{"formula": "silicon (100)-(2×1) with a single hydrogen on each dimer atom", "case": "etch step (*Si)SiCl3 + HCl(g) → *SiH + SiCl4(g) (HCl breaking the last Si-Si back bond; once the site has reacted with 2 HCl), lateral cell area of 1.18 nm²", "xc": "RPBE//r2SCAN+rVV10", "remark": "not checked against measurements", "pre-reaction adsorption energy, negative for a bound state [eV]": 0.07}